Computed values

[La(OH)3(H2O)4]⁰(aq), roughly pentagonal bipyramidal, singlet / ωB97M-V/SMD//B3LYP-D4 with no outer waters / IAO partial charge of La: 1.73 e / average intrinsic atomic orbital (IAO) charge per OH ligand: -0.61 e / mean IAO partial charge on the H₂O ligands: 0.03 e / intrinsic atomic orbital (IAO) charge of the most positive hydrogen: 0.415 e